First-principles data

Task: estimate the r2SCAN+rVV10 result for a Hf atom (bonded to 3 N and C, and to 3 Co and Si of the surface) of intact adsorbed HfCp(NMe2)3 on clean CoSi2(111) surface with Si–Co–Si trilayer termination (coverage 0.91 × 10¹⁴ cm⁻²) (remark: partly dissociated, with a bond stretched by over 18%).
Answer: distance from Hf to its nearest bonded N neighbour 2.23 Å, longest Hf–N bond length 2.28 Å, interatomic distance between bonded Hf and C atoms 2.42 Å, shortest adsorbate–surface Hf–Co distance 3.20 Å, longest Hf–Co bond length to the surface 3.22 Å and adsorbate–substrate bond distance d(Hf–Si) 3.26 Å

Q: What does r2SCAN+rVV10 give for a Hf atom (bonded to 4 N, and to O of the surface) of intact adsorbed Hf(NMe2)4 on bare (111) slab of bixbyite-phase In2O3 (coverage 0.56 × 10¹⁴ cm⁻²)?
A: The distance from Hf to its nearest bonded N neighbour is 1.99 Å, the longest Hf–N bond length is 2.22 Å, the adsorbate–substrate bond distance d(Hf–O) is 2.19 Å and the height above the topmost non-hydrogen atom of the adsorbate-free surface is 1.7 Å.